At the PBEsol level, an Al_In center (12-fold site) in LaAuIn₅ in P4/mmm (on 1 of 20 sublattice sites) shows a density of states within about 0.4 eV of the Fermi level of 0.439 states/eV per atom. According to HISS, an UPS(100) slab in P4/nmm (5.6 Å thick) has a largest spin moment on one atom of 2.154 μB. At the r²SCAN+rVV10 level, a Va_Ir[0] center (next to 4 Co and 8 Ir) in Ir₃Co in Pmmm (32-site supercell) shows a density of states within about 0.4 eV of the Fermi level of 1.016 states/eV per atom, a spin polarisation near the Fermi level of -11.75 %, a net spin moment of the cell of 16.27 μB and a largest spin moment on one atom of 2.006 μB. At the HSE06 level, a Mn_Sb center (site 3 of 3) in hexagonal Sb₂Te in P3̄m1 (on 1 of 24 sublattice sites) shows a density of states within about 0.4 eV of the Fermi level of 0.166 states/eV per atom, a spin polarisation near the Fermi level of 24.56 %, a net spin moment of the cell of 4.753 μB and a largest spin moment on one atom of 4.404 μB. At the r²SCAN level, a LaIr₂GaGe(100) slab in P4/nmm (8.4 Å thick) shows a work function of 3.8 eV. At the mTASK level, a CaF2-type uranium dinitride(111) slab (9.0 Å thick) shows an electron affinity of 3.8 eV. According to r²SCAN, an In_Au center in YNiAu in P2₁/c (on 1 of 8 sublattice sites) has a substitution energy of 0.4 eV. At the HSE06 level, CuAu-I-type NiMn shows a computed band gap of 0.0 eV. Measurements on NiMn (L1_0, P4/mmm) find a band gap of 0 eV (a metal, no gap).